wurtzite AlN [P63mc], Ge on Al's site next to interstitial N, charge -1, spin 1/2, about Cs symmetry, nucleus: Ge with 4 N at 1.79 to 2.03 Å, part of the defect and with the most spin / PBEsol on HSE06 geometries (remark: this charge is never the stable one) / quadrupole coupling eQVzz/h of ⁷³Ge: 70.1 MHz / net spin on the atom (in its Voronoi cell): 0.288 electrons